Calculations on a vanadium substitutional on Sb in antimonselite (Sb<sub>2</sub>Se<sub>3</sub>) (on the 4c site with 5 Se neighbours at a mean 2.84 Å, with the pure elements as reservoirs) with rev-vdW-DF2 with HSE06 band edges (remark: not checked against measurements) yield a defect formation energy with E<sub>F</sub> halfway between the VBM and CBM of -0.34 eV and a favored charge state for the Fermi level at the gap center of 1 e.
With HSE06, we obtain for a Zr substitutional on Si (ZrSi) in HfSiO<sub>4</sub> (space group I4<sub>1</sub>/amd, No. 141) (remark: less sure for a partly filled d or f shell; the carriers may be the host's own; a charge may not be stable; the host's gap may be too narrow) a (+4/+3) charge transition level above the VBM of 0.60 eV, a (+4/+3) charge transition level below the CBM of 6.65 eV, a (0/-2) charge transition level above the VBM of 6.60 eV and a (0/-2) charge transition level below the CBM of 0.64 eV.
With r²SCAN+rVV10//rev-vdW-DF2, we obtain for NH<sub>2</sub> adsorbed on CO-precovered Rh(111) with 9.9 CO per nm² (1.01 nm² cell) (remark: the same calculation in rev-vdW-DF2 missed its lab check on clean surfaces; the slab's lower magnetic state isn't used) a formation energy relative to NH<sub>3</sub>(g) and H<sub>2</sub>(g) of -0.30 eV and a change in adsorbate binding energy from the clean surface (positive = weakened, negative = strengthened) of 0.27 eV.
With r2SCAN, we obtain for rock salt-type ZnO:Li,B (4.17% Li, 4.17% B, relative to all cations) (stress-free, one quasi-random Zn44Li2B2O48 cell) (remark: not checked against measurements) an a of 4.267 angstrom.
With RPBE//rev-vdW-DF2, we obtain for the reaction Si3H8* + Cl* → SiH3SiH2SiH2* + HCl* on Ni/Si-terminated NiSi(111) precovered with 6.9 Cl per nm² (1.16 nm² cell) (remark: the surface itself rearranges; it binds differently on the clean surface) a difference in gas-referenced transition-state energy between the covered and clean surfaces (covered − clean) of 1.44 eV.
Calculations on an S vacancy decorated with 2 H atoms in the interfacial region of amorphous HfO<sub>2</sub> on monolayer MoS<sub>2</sub> (1.5 Å into the monolayer MoS2 from interface 1) with TASK (remark: one site in one model; the passivant doesn't stay bonded at the defect; a broken-symmetry spin state; its depth differs with its charge; the same calculation in HSE06 missed its lab check) yield a +1/0 transition energy above the valence-band top of single-layer MoS<sub>2</sub> of 1.69 eV.
With DD-PBE0 on HSE06 geometries, we obtain for a Mg substitutional on Al complexed with a N substitutional on O (MgAl–NO) in α-Al<sub>2</sub>O<sub>3</sub> (charge +1, spin 1/2, about C1 symmetry, nucleus: O with 4 Al at 1.83 to 2.00 Å, 2.44 Å from the atom with the most spin) a ¹⁷O isotropic hyperfine coupling constant of -7.45 MHz, an A<sub>dip</sub>(¹⁷O) (A∥ = A<sub>iso</sub> + 2A_dip) of -7.22 MHz, an e²qQ/h for ¹⁷O of 2.80 MHz and a spin density integrated over the atom's Voronoi cell of 0.038 electrons.
Calculations on the reaction Fe(hfac)2* + F* → Fe vacancy + FeF(hfac)2(g) at a top Fe atom (originally bonded to 5 F) on 5-fold site on the FeF<sub>3</sub>(01-12) surface (1.33 nm² cell) with RPBE//r²SCAN+rVV10 (remark: not checked against measurements; a state may be metastable; crowded by its periodic images) yield a ΔE<sub>des</sub> of the etch product of -0.59 eV.
Calculations on technetium substituting for gallium in GaN (gallium nitride) (charge +1, spin 1/2, about Cs symmetry, nucleus: Ga with 4 N at 1.94 to 1.97 Å, 3.28 Å from the atom with the most spin, mean of 2 alike) with DD-PBE0 on HSE06 geometries yield a C<sub>Q</sub>(⁶⁹Ga) of 6.96 MHz and a spin density integrated over the atom's Voronoi cell of 0.003 electrons.
With ωB97M-V/SMD//B3LYP-D4, we obtain for the wet chemical oxidation of the Si-Si bond of Si(SiH<sub>3</sub>)(OH)<sub>2</sub>-SiH<sub>3</sub> (Si cluster model) with aqueous Cl<sub>2</sub> (3 further explicit waters, etchant at 1 mol/L, one-step oxidation) (remark: this method missed its lab check; the change with temperature is unreliable) a ΔG‡ at 80 °C (maximum rise in G from the reactants or any prior minimum) of 79.6 kJ/mol and a log10 of the per-bond transition state theory rate in s⁻¹ at 80 °C in 1 M etchant of 1.1.
Calculations on Sr-site-substituted SrTiO<sub>3</sub> in the perovskite structure (4 Ba per 8 f.u.) (one quasi-random cell, (111) film clamped to the lattice of SrRuO3, space group Cc, pseudocubic axes a ≤ b ≤ c) with PBEsol (remark: not checked against measurements; for one orientation of the dopants; the cell is polar, so this may be a frozen ferroelectric's response; omits the quantum motion that keeps real SrTiO3 non-polar; includes local shifts around the defects) yield an ionic polarization P<sub>ion</sub> (nominal charges) of 16.5 μC/cm².
With r²SCAN+rVV10, we obtain for the reaction P-O + HBr → P-Br + H-O of one molecule with one P-O bond in borophosphosilicate glass with three B and two P to 14 Si (modelled as Si28B6P4O75) (at one 1.58 Å bond picked for a low transition state and for a low product, with the attacked P bonded to 4 O, and the leaving O to 1 P and 1 Si at an angle of 137° to the bond, with the molecule beside it, before it reacts) (remark: the glass is a bond-switching model) a net atomic charge on the attacked P (Bader) of 3.78 e, an atoms-in-molecules (AIM) net charge of the leaving oxygen of -1.59 e, an atoms-in-molecules (AIM) net charge of the molecule's bromine of -0.32 e and a net Bader charge on the transferring H of 0.30 e.
With DD-PBE0 on HSE06 geometries, we obtain for an Ag substitutional on Ti (AgTi) in tetragonal SrTiO<sub>3</sub> (space group I4/mcm, No. 140) (charge -2, spin 1/2, about Ci symmetry, nucleus: Sr with 12 O at 2.54 to 3.13 Å, 3.41 Å from the atom with the most spin, mean of 4 alike) (remark: some of the distortion may be the host's own; the isotropic part lacks core polarization) an isotropic ⁸⁷Sr hyperfine coupling constant of 0.51 MHz and a b(⁸⁷Sr) (hyperfine convention A∥ = a + 2b) of -0.03 MHz.
With ωB97M-V/SMD//B3LYP-D4, we obtain for Si–O bond scission by the F⁻ ion in water for the SiH<sub>2</sub>(OSiH<sub>3</sub>)–OSiH<sub>3</sub> cluster model of hydrogen silsesquioxane (HSQ) (3 further explicit waters, etchant at 1 mol/L, associative path) (remark: this method missed its lab check) a ΔE<sub>el</sub>(separated reactants → reactant complex) of -40.6 kJ/mol, an electronic energy of INT (adduct) relative to infinitely separated reactants of -55.4 kJ/mol and an electronic energy of the post-reactive complex measured from the reactants at infinite separation of -43.8 kJ/mol.
Calculations on the gas-phase dissociative ionization e⁻ + Ta(NEt)Cl3 → Ta(NEt)Cl2⁺ + Cl + 2 e⁻ with CCSD(T)//ωB97X-D3(BJ) (remark: not checked against measurements) yield a 0 K thermochemical limit for the reaction of 12.64 eV.
With r²SCAN on r²SCAN+rVV10 geometries, we obtain for an N atom (in C6H18N3Ti; bonded to 2 C and Ti) of the adsorbed product of the step Ti(NMe2)4 → Ti(NMe2)3* + NMe2* on clean Ta(110) (coverage 0.81 per nm²) (remark: the product may have lower forms) a ground-state partial charge on N from Bader analysis of -1.25 e, a Q<sub>Bader</sub> of N (final state, incl. core-hole charge) of -1.19 e and a gain in QTAIM electron population of the adsorbate due to the core hole (exaggerates the charge transfer) of 0.78.
With PBEsol, we obtain for Mo at a substitutional site (MoC) in diamond (C) (charge +2, Mo relaxed off the site) (remark: from a small supercell, whose images affect the defect strongly) a minimum principal value of the onsite force-constant tensor Φ<sub>ii</sub> of the molybdenum atom of 34.3 eV/Å², an intermediate principal on-site spring constant k<sub>mid</sub> of molybdenum of 65.5 eV/Å² and an on-site force constant of Mo along the stiffest direction of 65.5 eV/Å².
With r²SCAN+rVV10//rev-vdW-DF2, we obtain for HCOOH* → CHOH* + O* on Ru(10-15) with 1.2 chd per nm² (1.69 nm² cell, chd: 1,3-cyclohexadiene) (remark: not checked against measurements) an energy of reaction with all species adsorbed separately of -0.89 eV.
Calculations on a Si atom (bonded to 3 O at 1.63 to 1.65 Å and 1 Si at 2.53 Å; 1.3 Å from the defect's centre; 4.6 Å into the amorphous SiO2 from the interface) at an O vacancy (charge 0; 5.6 Å into the amorphous SiO2 from the interface) in a stack of (001)Si/SiO<sub>2</sub> structure (model no. 3) with r²SCAN ΔSCF on HSE06 geometries (remark: atoms' shifts narrowly missed their lab check; one small model of the interface; the frozen core made Si's shifts 12% too large in test molecules; includes this model's interface dipole) yield a Si 2p core-level shift relative to the mean binding energy inside defect-free Si of 3.61 eV.
Calculations on the aqueous conversion of [RuO2(C6H6O7)(H2O)] (trigonal bipyramidal, triplet, ligand bound by 1 alcohol O and 1 carboxyl O, protonated at carboxyl O ×2) to [RuO(C6H6O7)(OH)2] (square pyramidal, singlet, ligand bound by 1 alcohol O and 1 carboxyl O, protonated at carboxyl O ×2) (balanced by liquid water; ligand, in any protonation state: citrate) with PBE0-D3(BJ)/SMD//B3LYP-D4 with no outer waters (remark: not checked against measurements) yield a Gibbs energy change under standard-state conditions at 25 °C of -14.4 kJ/mol.
With rev-vdW-DF2, we obtain for SiHF<sub>2</sub>* dissociation to SiHF* + F* at the (111) surface of platinum a F-Si bond length in the transition state (breaking bond) of 2.38 angstrom, an imaginary frequency of the transition state (magnitude, rigid slab) of 176 1/cm, a q<sub>ads</sub>(TS), net Bader charge of 0.38 e and a ZPE correction to the forward barrier of -0.05 eV.
With r²SCAN-D4/SMD//B3LYP-D4, we obtain for the aqueous cleavage of the Si-O bond of Si(OSiH3)F2-OSiH3 (a cluster model of SiO2) by water (1 further explicit water, in pure water, associative path) (remark: this method missed its lab check) a ΔG of the reactant complex vs. separated reactants (25 °C) of 19.0 kJ/mol, a Gibbs free energy change at 25 °C from the separated reactants to transition state 1 (Si-O bond-forming step) of 33.5 kJ/mol, a relative free energy ΔG of the adduct IM1 at 25 °C (separated reactants taken as zero) of 28.3 kJ/mol, a ΔG(separated reactants → TS2) at 25 °C with 2 H transfers in TS2 of 60.3 kJ/mol, a ΔG of the second intermediate vs. separated reactants (adduct, 25 °C) of 41.0 kJ/mol and a G(TS3, Si-O breaking) − ΣG(isolated reactants) at 25 °C of 42.8 kJ/mol.
Calculations on an O atom (bonded to 1 Al at 1.81 Å, 1 Ga at 1.97 Å and 1 In at 2.15 Å; 5.0 Å from the defect's centre; 0.2 Å into the amorphous Al2O3 from the interface) at an O vacancy (charge +2; at the interface) in a stack of Al<sub>2</sub>O<sub>3</sub>/In<sub>0.5</sub>Ga<sub>0.5</sub>As(001) stack (cation-terminated substrate) with PBEsol ΔSCF on HSE06 geometries (remark: atoms' shifts narrowly missed their lab check; one small model of the interface; the alloy is an ordered stand-in) yield a core-hole screening contribution to the O 1s shift with respect to the same atom in the absence of the defect of -0.17 eV.
Calculations on Pt on Si's site next to Te on Si's site in diamond cubic Si (space group Fd-3m) (net spin 1 μB at charge +1 and 0 μB at charge 0) with DD-r²SCAN (remark: the spin is unsure; such values missed their lab check) yield a FWHM at 0 K of the luminescence from electron capture by a centre of charge +1 of 0.10 eV and an emission linewidth at 0 K for hole capture by the 0 charge state of 0.11 eV.
With ωB97M-V/C-PCM//B3LYP-D4, we obtain for the reaction of H<sub>3</sub>PO<sub>4</sub> with Zr(OH)<sub>3</sub>–OZr(OH)<sub>3</sub> (model compound for ZrO<sub>2</sub>) that cleaves the Zr–O linkage in aqueous solution (3 further explicit waters, etchant at 1 mol/L, a path on which the metal first binds the new group) (remark: this method missed its lab check; the metal has fewer neighbors than in many solids, so may react far more easily than its film; the metal may hold too few waters; ωB97M-V's barriers on metals are below measured ones; forms with a further bridge, which can be much lower, were left out) a maximum Gibbs energy rise from the reactants or any on- or off-path minimum to a later transition state at 25 °C of 58.5 kJ/mol and a log10 of the per-bond transition state theory rate in s⁻¹ at 25 °C in 1 M etchant of 2.5.
With r²SCAN with semicore states, we obtain for an O atom (bonded to 3 Ga at 1.83 to 1.92 Å) (the highest in coupling of 3 such) in amorphous GaZnO_x (Ga/Zn = 5/1) (defect-free, quenched sample 6) (remark: such values missed their lab check; a learned potential made the glass) a ¹⁷O C_Q of 6.11 MHz.
With BEEF-vdW on rev-vdW-DF2 geometries, we obtain for an ordered monolayer of the sulfonic acid C18H38O3S (R-SO3H → RSO3* + H*, R = octadecyl, H* on a surface anion) on clean rutile TiO<sub>2</sub> (110) surface (5.23 molecules per nm², 2 per cell) (remark: not checked against measurements; sensitive to the slab's thickness; not every molecule is bonded to the surface; protons moved, so the layer isn't quite the equation's product) an energy change per molecule on reaction of the gas with the uncoated surface (negative if energy is released) of -2.17 eV.
With ωB97M-V//ωB97X-D3(BJ), we obtain for an intermediate of the gas-phase ligand exchange TaHCl4 + BH3 → TaH2Cl3 + BH2Cl (singlet, with both the old and the new bonds) (remark: not checked against measurements) a 298 K enthalpy referenced to the isolated reactants of -78.6 kJ/mol.
With RPBE on rescaled r²SCAN geometries, we obtain for Br in an interstitial position (Br<sub>i</sub>) in IrAl (space group Pm-3m, No. 221) (most stable site, Br taken from Br2 gas) (remark: not checked against measurements; the real crystal is probably full of vacancies, unlike this ideal one; the small cell strains the interstitial, raising its energy) a solution energy without ZPE correction of 10.19 eV and a solution energy with zero-point vibrational energy (ZPVE) evaluated at the r2SCAN level of 10.23 eV.
Calculations on B–O bond breaking by OH⁻(aq) in the B(OH)<sub>2</sub>-OSi(OH)<sub>3</sub> cluster model of borosilicate glass (1 further explicit water, etchant at 1 mol/L, associative path) with r²SCAN-D4/SMD//B3LYP-D4 (remark: this method missed its lab check; the change with temperature is unreliable; with so few waters the barrier may be far off) yield a log10 of the per-bond transition state theory rate in s⁻¹ at 80 °C in 1 M etchant of 6.0.
Calculations on the band of the O-H stretch of weakly hydrogen-bonded OH bonded to two Hf (one mode per cell) at the reacting site after the step O-H* + O-HfCl3* → (O)2HfCl2* + HCl (earlier: HfCl4 binds at O-H and loses Cl as HCl) on amorphous HfO<sub>2</sub> surface carrying 6.7 × 10¹⁴ OH/cm² (1.2 nm² cell) with r²SCAN+rVV10 (remark: such values missed their lab check in r2SCAN+rVV10; one small patch, and a learned potential made the glass; the product may have lower forms; rough for a hydrogen-bonded group) yield an anharmonicity-corrected wavenumber (Morse model) of 3434 1/cm.
Calculations on migration of the W<sub>Co</sub>–V<sub>Co</sub> pair in hcp Co (space group P6<sub>3</sub>/mmc, No. 194) (path: the lowest for long-range travel) with RPBE (remark: this method missed its lab check) yield a minimum eigenvalue of ΔP<sub>ij</sub> = P<sub>ij</sub>(saddle) − ⟨P<sub>ij</sub>(ground state)⟩, averaged over orientations, P being the elastic dipole tensor (positive for expansion) of -2.3 eV, a ΔP<sub>2</sub> (ΔP<sub>1</sub> ≤ ΔP<sub>2</sub> ≤ ΔP<sub>3</sub>), principal values of the saddle-point elastic dipole minus the orientation-averaged ground-state dipole, positive = expansive of 1.9 eV and a largest principal value of the saddle-point elastic dipole tensor relative to the orientationally averaged ground-state dipole tensor (positive for lattice expansion) of 5.7 eV.